Computed values

r²SCAN run on LaMg₃P₃ [P6₃/mmc] finished: mh* (ab plane) = 1.2 m_e, c-axis hole effective mass = 3.0 m_e
r²SCAN run on CaAgCu2F8 [I-4] finished: mh* (ab plane) = 31 m_e
r²SCAN run on Bi2ScO4I [P4/mmm] finished: mh* (ab plane) = 0.44 m_e
r²SCAN run on NaAg₅F₈ [C2] finished: m* of holes at 9° from the c-axis = 3.5 m_e, hole effective mass along b = 4.8 m_e, hole eff. mass (9° from bc-plane normal) = 10 m_e
r²SCAN run on CsTh₂(PO₄)₃ [C2/c] finished: hole effective mass along b = 2.3 m_e, m* of holes at 16° from the c-axis = 5.5 m_e, hole eff. mass (16° from bc-plane normal) = 15 m_e
r²SCAN+rVV10 run on KNa₃Ag₂Sb₂ [Pm] finished: hole effective mass along a direction 15° from [101̄] = 0.62 m_e, hole effective mass along b = 0.75 m_e, hole effective mass along a direction 20° from [101] = 2.0 m_e
r²SCAN+rVV10 run on C11H9BrN2O2 [P-1] finished: hole effective mass along a direction 25° from [101] = 3.0 m_e, hole effective mass along a direction 28° from [111̄] = 7.9 m_e, mh* (16° from b) = 17 m_e
r²SCAN+U run on BiCrO3 [C2/c] finished: mh* (33° from c*) = 2.1 m_e, hole effective mass along b = 2.7 m_e, hole effective mass mh* at 33° from [100] = 8.0 m_e
r²SCAN+U run on TiF₃ [Cmmm] finished: hole mass along the a-axis = 4.1 m_e, hole effective mass along b = 9.0 m_e, c-axis hole effective mass = 20 m_e
r²SCAN+rVV10 run on Na2TlYBr6 [R3] finished: mh* (ab plane) = 2.8 m_e, c-axis hole effective mass = 12 m_e
r²SCAN+rVV10 run on K₂NdErSe₄ [P2/m] finished: hole mass along the a-axis = 0.53 m_e, hole effective mass along b = 0.53 m_e, effective mass of holes along c* = 2.8 m_e
r²SCAN run on CuPdP₂O₇ [C2] finished: m* of holes at 20° from the c-axis = 6.5 m_e, hole effective mass along b = 16 m_e, hole eff. mass (20° from bc-plane normal) = 28 m_e
r²SCAN+rVV10 run on Ca₅MnSe₆ [C2/m] finished: hole effective mass mh* at 16° from [100] = 1.5 m_e, hole effective mass along b = 2.4 m_e, mh* (16° from c*) = 3.9 m_e
r²SCAN+U+rVV10 run on MgMnInCl₅ [C2/c] finished: hole effective mass along a direction 11° from [101] = 0.85 m_e, hole effective mass along b = 1.5 m_e, hole effective mass along a direction 7° from [101̄] = 6.1 m_e
r²SCAN+U+rVV10 run on Ni₂MnCl₆ [C2/m] finished: hole effective mass along b = 0.89 m_e, hole effective mass along a direction 25° from [101] = 41 m_e
r²SCAN run on AgTeF₅ [C2/c] finished: m* of holes at 11° from the c-axis = 0.64 m_e, hole eff. mass (11° from bc-plane normal) = 0.76 m_e, hole effective mass along b = 4.1 m_e
r²SCAN run on Ca₃Pa₂MgP₆ [C2/m] finished: hole effective mass along b = 2.3 m_e, hole effective mass mh* at 9° from [100] = 2.4 m_e, mh* (9° from c*) = 4.5 m_e
r²SCAN+rVV10 run on Sn₆GeF₁₆ [C2/c] finished: hole eff. mass (18° from bc-plane normal) = 2.5 m_e, m* of holes at 18° from the c-axis = 5.2 m_e, hole effective mass along b = 9.1 m_e
r²SCAN+rVV10 run on Cs₂Y₂PuS₆ [C2/m] finished: hole effective mass along b = 1.5 m_e, hole mass along the a-axis = 1.9 m_e, effective mass of holes along c* = 16 m_e
r²SCAN+U run on CaMn3(P2O7)2 [P21/c] finished: c-axis hole effective mass = 13 m_e, hole effective mass along b = 15 m_e
r²SCAN+rVV10 run on Tl₂HfBr₄F₂ [C2/m] finished: hole effective mass along a direction 20° from [101] = 0.73 m_e, hole effective mass along a direction 17° from [101̄] = 2.8 m_e, hole effective mass along b = 3.5 m_e
r²SCAN+rVV10 run on Cs₃BiO₄ [Imm2] finished: hole mass along the a-axis = 6.7 m_e, hole effective mass along b = 7.7 m_e, c-axis hole effective mass = 14 m_e
r²SCAN run on Cs2Rb3KF6 [C2/m] finished: hole effective mass along b = 2.3 m_e, m* of holes at 2° from the c-axis = 2.5 m_e, hole eff. mass (2° from bc-plane normal) = 17 m_e
r²SCAN run on YNb2O5N [P1] finished: hole effective mass along b = 0.95 m_e